{"compound": "diamond cubic Si", "space_group": "Fd-3m", "system": "C on Si's site next to interstitial Cu", "method": "r2SCAN", "remark": "C_Si–Cu_i(0) is lower with its parts further apart", "metastable transition level above valence band (+1/0) [eV]": 0.63}
{"compound": "MgGe2O5", "space_group": "P-1", "system": "(110) surface, ending in O over O, O and O", "method": "r2SCAN", "surface energy [J/m2]": 0.96}
{"compound": "rhombohedral AgRuO3(10-14)", "space_group": "R-3", "system": "O-terminated, with O and RuO beneath", "method": "r2SCAN", "empty surface states below conduction bottom [eV]": 0.11, "tensile surface stress averaged over directions [N/m]": 0.6}
{"compound": "tetragonal strontium lanthanum gallate", "space_group": "I4mm", "system": "point defect H_i, growth conditions giving the lowest defect formation energy", "method": "r²SCAN with HSE06 band edges", "formation energy with Fermi level in mid gap [eV]": 0.76}
{"compound": "monoclinic V3Te4(001)", "space_group": "C2/m", "system": "terminated by half a layer of V, with Te beneath", "method": "r2SCAN", "mean surface energy [J/m²]": 0.77, "mean tensile surface stress averaged over directions [N/m]": -0.3}
{"compound": "orthorhombic LiSi2N3", "space_group": "Cmc21", "system": "point defect V_Si", "method": "r²SCAN with HSE06 band edges", "emission width at 300 K (electron capture at charge -3) [eV]": 0.66}
{"compound": "monoclinic Al4TiO8(20-1)", "space_group": "C2/m", "system": "O-terminated, with Al beneath, from the bulk band edges", "method": "r2SCAN", "electron affinity [eV]": 6.31}
{"compound": "C15 Laves phase BaPd2(100)", "space_group": "Fd-3m", "system": "terminated by half a layer of Ba, with 2 Pd beneath", "method": "r2SCAN", "work function [eV]": 2.74}